When the gas-phase dissociative electron attachment e⁻ + W(iPr)Cl5 → W(iPr)Cl4 + Cl⁻ is calculated with B2GP-PLYP-D3(BJ)//ωB97X-D3(BJ) (remark: not checked against measurements), the thermochemical onset at 0 K is -1.40 eV.
We ran ωB97M-V//ωB97X-D3(BJ) on Cl–F bond scission on electron attachment to gas-phase ClF giving Cl⁻ and neutral F (remark: not checked against measurements) and found that its thermochemical onset at 0 K is -0.94 eV.
When the gas-phase dissociative ionization e⁻ + AlMeI → AlI⁺ + CH3 + 2 e⁻ is calculated with r2SCAN-D4//ωB97X-D3(BJ) (remark: not checked against measurements), the thermochemical onset at 0 K is 10.15 eV.
We ran CCSD(T)//ωB97X-D3(BJ) on the gas-phase dissociative electron attachment e⁻ + EtCHO → CH3CH2CO + H⁻ (parent molecule: propanal) (remark: not checked against measurements) and found that its thermochemical onset at 0 K is 3.06 eV.